First-principles data

Crystal & Case & Functional & Result \\
\hline
[Zn(C$_2$H$_3$N$_4$)(H$_2$O)$_5$]⁺ in aqueous solution & octahedral, singlet, ligand bound by 1 ring N; ligand, in any protonation state: 3-amino-1,2,4-triazole & B3LYP-D4/C-PCM with no outer waters & Zn–N(ring) bond length 2.047 angstrom; shortest Zn–O(aqua) bond length 2.134 angstrom; maximum Zn–O(water) bond length 2.196 angstrom \\
[Zn(CH$_2$N$_5$)(OH)(H$_2$O)$_2$](aq) & distorted tetrahedral, singlet, ligand bound by 1 ring N; ligand, in any protonation state: 5-aminotetrazolate & B3LYP-D4/C-PCM with no outer waters & Zn–N(ring) bond length 1.992 angstrom; Zn–OH distance 1.884 angstrom; shortest Zn–O(aqua) bond length 2.087 angstrom; maximum Zn–O(water) bond length 2.102 angstrom \\
[Zn(C$_2$H$_3$N$_3$)(H$_2$O)$_5$]²⁺ complex in water & octahedral, singlet, ligand bound by 1 ring N, protonated at ring N; ligand, in any protonation state: 1,2,4-triazole & B3LYP-D4/C-PCM with no outer waters & Zn–N(ring) bond length 2.074 angstrom; shortest Zn–O(aqua) bond length 2.146 angstrom; maximum Zn–O(water) bond length 2.154 angstrom \\
[Zn(C$_3$H$_4$N$_2$)$_2$(H$_2$O)$_4$]²⁺ complex in water & octahedral, singlet, ligand bound by 2 ring N, protonated at ring N ×2; ligand, in any protonation state: imidazole & B3LYP-D4/C-PCM with no outer waters & Zn–N(ring) bond length 2.072 angstrom; shortest Zn–O(aqua) bond length 2.188 angstrom; maximum Zn–O(water) bond length 2.216 angstrom \\
[Zn(C$_2$H$_4$N$_4$)(H$_2$O)$_5$]²⁺ complex in water & octahedral, singlet, ligand bound by 1 ring N, protonated at ring N; ligand, in any protonation state: 3-amino-1,2,4-triazole & B3LYP-D4/C-PCM with no outer waters & Zn–N(ring) bond length 2.061 angstrom; shortest Zn–O(aqua) bond length 2.148 angstrom; maximum Zn–O(water) bond length 2.179 angstrom \\
[Zn(C$_6$H$_4$N$_3$)(H$_2$O)$_5$]⁺ in aqueous solution & octahedral, singlet, ligand bound by 1 ring N; ligand, in any protonation state: benzotriazole & B3LYP-D4/C-PCM with no outer waters & Zn–N(ring) bond length 2.065 angstrom; shortest Zn–O(aqua) bond length 2.102 angstrom; maximum Zn–O(water) bond length 2.176 angstrom \\